Computed values

Q: What does r2SCAN+rVV10 give for hexagonal Ti₃Ru₃AsP₂(202̄1) [P6̄2m]?
A: The surface energy per unit area is 2.07 J m⁻².

Q: What does r2SCAN meta-GGA give for orthorhombic LiAl₂PS₂(010) [Cmc2₁]?
A: The surface energy per unit area is 0.27 J m⁻².

Q: What does r2SCAN+rVV10 give for the (10-10) surface of wurtzite AlAs [P63mc]?
A: The surface energy per unit area is 0.88 J m⁻².

Q: What does r2SCAN meta-GGA give for cubic VWTc₂(331) [Fm3̄m]?
A: The surface energy per unit area is 3.25 J m⁻².